Calculated properties

monoclinic ZrO2 [P21/c], S on O's site, charge +3, spin 1/2, on the O site with 3 Zr at a mean 2.09 Å, about C1 symmetry, nucleus: Zr with 7 O at 2.02 to 2.38 Å, 3.46 Å from the atom with the most spin by r2SCAN on HSE06 geometries (remark: this charge is never the stable one) → ⁹¹Zr quadrupole coupling constant CQ 35.3 MHz, Voronoi atomic spin population ρ 0.008 electrons
hafnium zirconate [#7], Sr_Hf center, polar orthorhombic phase, Hf and Zr in alternate (001) planes, charge -1, spin 1/2, about C1 symmetry, nucleus: Zr with 7 O at 2.01 to 2.35 Å, 2.1 Å from the atom with the most spin by DD-PBE0 on HSE06 geometries (remark: this charge is never the stable one) → ⁹¹Zr quadrupole coupling constant CQ -13.6 MHz, Voronoi atomic spin population ρ -0.012 electrons